Calculated properties

r2SCAN+D3(BJ) predicts that AlB5N3P3 (No. 156) (remark: doubtful: the k-mesh, or the interpolation on it, may be too coarse) has a D(E) averaged from about 0.4 eV below to about 0.4 eV above E_F of 0.100 states/eV per atom.
WC gives KBa2Bi3O9 (No. 164) a D(E) averaged from about 0.4 eV below to about 0.4 eV above E_F of 0.111 states/eV per atom.
GGA-PBEsol predicts that Mo3P (No. 121) (-0.75% [001] uniaxial strain) has a D(E) averaged from about 0.4 eV below to about 0.4 eV above E_F of 0.683 states/eV per atom, a strain energy per atom of 0.879 meV per atom and an applied uniaxial stress (σ > 0 for tension) of -2.498 GPa.
rev-vdW-DF2 predicts that Sn2CdO3 (No. 67) (with the lattice vectors of Sn2ZnO3) has a D(E) averaged from about 0.4 eV below to about 0.4 eV above E_F of 0.179 states/eV per atom.
LAK gives Nb2CN (No. 227) a D(E) averaged from about 0.4 eV below to about 0.4 eV above E_F of 0.335 states/eV per atom.
rev-vdW-DF2 predicts that CdI2-type FeBr2 (No. 164) has a D(E) averaged from about 0.4 eV below to about 0.4 eV above E_F of 0.909 states/eV per atom and a largest local spin magnetic moment μ_spin of 3.440 μB. When it is measured, the ordered moment is 4.4 μB (hexagonal, for Fe, neutron diffraction).
r²SCAN predicts that ThB12 (No. 225) (+1.2% isotropic strain within the (111) plane) has a D(E) averaged from about 0.4 eV below to about 0.4 eV above E_F of 0.126 states/eV per atom, a strain energy per atom of 4.587 meV per atom and a direction-averaged in-plane stress σ_ip (positive for tension) of 7.069 GPa.
r²SCAN gives TaNb2N3 (P2/m) a D(E) averaged from about 0.4 eV below to about 0.4 eV above E_F of 0.427 states/eV per atom.
GGA-PBE gives hexagonal FeGe (P6/mmm) (no spin) (remark: doubtful) a D(E) averaged from about 0.4 eV below to about 0.4 eV above E_F of 1.564 states/eV per atom.
rev-vdW-DF2 gives SnC11 (No. 187) a D(E) averaged from about 0.4 eV below to about 0.4 eV above E_F of 0.077 states/eV per atom.
GGA-PBEsol predicts that HfZr3Mo2N6 (No. 164) (+1% isotropic strain within the (11-20) plane) has a D(E) averaged from about 0.4 eV below to about 0.4 eV above E_F of 0.420 states/eV per atom, a strain energy per atom of 3.971 meV per atom and a direction-averaged in-plane stress σ_ip (positive for tension) of 5.832 GPa.
r²SCAN predicts that Ta5MoN6 (No. 187) (-1.2% isotropic strain within the (0001) plane) has a D(E) averaged from about 0.4 eV below to about 0.4 eV above E_F of 0.173 states/eV per atom, a strain energy per atom of 8.256 meV per atom and a direction-averaged in-plane stress σ_ip (positive for tension) of -9.948 GPa.
WC predicts that CoNi2Al3 (No. 123) has a D(E) averaged from about 0.4 eV below to about 0.4 eV above E_F of 0.487 states/eV per atom, a spin polarisation of the electronic states near the Fermi level of 5.63 % and a largest local spin magnetic moment μ_spin of 0.325 μB.
GGA-PBEsol gives NbNi9Ga2 (No. 123) (-1% isotropic strain within the (001) plane) (remark: doubtful: the average over energy may be far from the value at the Fermi level itself, and can even change the other way) a D(E) averaged from about 0.4 eV below to about 0.4 eV above E_F of 0.532 states/eV per atom.
PBE+D3 predicts that AuGaSe2 (No. 187) has a D(E) averaged from about 0.4 eV below to about 0.4 eV above E_F of 0.619 states/eV per atom.
GGA-PBE gives TiMoN (No. 15) a D(E) averaged from about 0.4 eV below to about 0.4 eV above E_F of 0.576 states/eV per atom.
LDA predicts that MoNbN2 (No. 150) has a D(E) averaged from about 0.4 eV below to about 0.4 eV above E_F of 0.533 states/eV per atom.
PBE+D3(BJ) predicts that Hf2S2SeTe (Pm) has a D(E) averaged from about 0.4 eV below to about 0.4 eV above E_F of 0.328 states/eV per atom.
LDA gives Ge5Sn (No. 10) ((001)-plane biaxial strain: +2.4%, cell clamped out of plane) a D(E) averaged from about 0.4 eV below to about 0.4 eV above E_F of 0.084 states/eV per atom.
r²SCAN predicts that InGaTeSe (No. 10) has a D(E) averaged from about 0.4 eV below to about 0.4 eV above E_F of 0.345 states/eV per atom.
GGA-PBEsol gives Sb (Pm-3m) (remark: doubtful) a D(E) averaged from about 0.4 eV below to about 0.4 eV above E_F of 0.492 states/eV per atom.
vdW-DF-cx gives LaIr3 (No. 166) a D(E) averaged from about 0.4 eV below to about 0.4 eV above E_F of 0.905 states/eV per atom.
GGA-PBEsol gives Ti2CrN3 (No. 15) a D(E) averaged from about 0.4 eV below to about 0.4 eV above E_F of 0.479 states/eV per atom, a spin polarisation of the electronic states near the Fermi level of 3.05 %, a highest Γ-point phonon frequency of the simulation cell of 629.1 cm⁻¹, a largest local spin magnetic moment μ_spin of 1.664 μB and a ΔE vs. C2/m order of 1.198 meV per atom.
LDA gives W2MoNbTe8 (No. 156) (at 4 GPa) (remark: doubtful) a D(E) averaged from about 0.4 eV below to about 0.4 eV above E_F of 0.269 states/eV per atom.